KLiTiS3 in #15 by r2SCAN → volume per atom 22 A^3/atom